Simulation summary

Ga4Ni3Sr3 in R3m, rhombohedral, neutral O_i defect, pure-element reservoirs, 30-atom supercell
functional: vdW-DF-cx
remark: doubtful: it includes the strain energy of another functional's geometry
energy of formation: -3.8 eV

Sr3In7Ga4 in P-1, Cd substituting for In (5-fold site), 1 in 14
functional: DFT-HSE06
substitution energy E_sub: 0.1 eV

RuWHfC in P-6m2, hexagonal, neutral W_i defect, supercell of 32 atoms
functional: vdW-DF-cx
D(E) averaged from about 0.4 eV below to about 0.4 eV above EF: 0.546 states/eV per atom

Ag5Se2S in Imm2, orthorhombic
functional: DFT-PBEsol
volume: 21 Å³/atom

Ba4CaTe5 in R-3m, (11-20) surface, 9.6 Å film
functional: DFT-PBEsol
electron affinity (EA): 2.6 eV

In2Al2P3As in Fmm2, neutral As-on-In antisite, 32-atom cell, from the pure elements
functional: DFT-PBEsol
energy of formation: 1.8 eV

Ag2O3 in Fdd2, (110) surface, 12.1 Å film
functional: PET-MAD-S 1.6 (machine-learned potential)
surface energy per unit area: 1.6 J m-2

In5NiPd4(101) surface in P4/mmm, tetragonal, t_film = 12.6 Å
functional: DFT-PBEsol
work function Φ: 4.5 eV

CoO(10-10) surface in P6_3mc, hexagonal, t_film = 7.0 Å
functional: PBEsol+SOC
remark: not the ground state
maximum site-projected spin moment: 2.131 μB
largest magnitude of the atomic orbital moment μL: 0.130 μB

Ti3AuH3 in Pm-3n, Bi substituting for Ti, 1 in 12
functional: MS0
D(E) averaged from about 0.4 eV below to about 0.4 eV above EF: 0.507 states/eV per atom

Co3Ga2Ge2 in Immm, Rh substituting for Co (8-fold site), 6.67% Rh
functional: N12
D(E) averaged from about 0.4 eV below to about 0.4 eV above EF: 0.579 states/eV per atom

In5Ga2Te5Se2 in P1
functional: DFT-PBEsol
D(E) averaged from about 0.4 eV below to about 0.4 eV above EF: 0.415 states/eV per atom

BiSnCuSe3(010) surface in P2_1/m, monoclinic, t_film = 8.1 Å
functional: DFT-HSE06
electron affinity (EA): 4.3 eV

Sn6Au2Pd(100) surface in C2/m, monoclinic, t_film = 5.0 Å
functional: DFT-PBEsol
work function Φ: 4.4 eV

BaSr2Ag6 in P6/mmm, (10-10) surface, 21.4 Å film
functional: DFT-r2SCAN
mean distance to the closest neighbouring atom: 2.972 Å
film thickness measured between the outermost atomic centers: 19.23 Å
shortest interatomic distance d_min: 2.728 Å

Pd6Pt6S23Cl in Cm, monoclinic
functional: PBE0
remark: doubtful
theoretical largest Eg near the Fermi energy: 0.800 eV
theoretical HOMO-LUMO energy gap ΔEHL: 0.800 eV

Pd13Rh2 in P-1, triclinic
functional: SevenNet-l3i5 (machine-learned potential)
volume: 15 Å³/atom

γ-FeLiO2(001) surface, t_film = 8.1 Å
functional: DFT-PBEsol
D(E) averaged from about 0.2 eV below to about 0.2 eV above EF: 0.486 states/eV per atom
spin polarization ratio near the Fermi energy: -48.66 %
maximum site-projected spin moment: 3.498 μB

Sc3Se(001) surface in Cmcm, orthorhombic, t_film = 4.2 Å
functional: vdW-DF3-opt2
work function Φ: 3.4 eV

Cd2SeTe(010) surface in Cm, monoclinic, t_film = 11.1 Å
functional: DFT-HSE06
theoretical E_gap: 2.1 eV

InNa5S4 in P2_1/m, monoclinic
functional: DFT-HSE06
shortest interatomic distance d_min: 2.467 Å

AlCuPtMn, (110) thin film, ~11 Å thick, outermost Al replaced by Cd
functional: HISS
theoretical E_gap: 0.0 eV

AgClBr2 in C2/m, monoclinic
functional: DFT-PBEsol
volume: 27 Å³/atom

BiInTi6 in Pm-3, cubic, neutral V_In defect, pure-element reservoirs, 32-atom supercell
functional: DFT-r2SCAN
energy of formation: 4.1 eV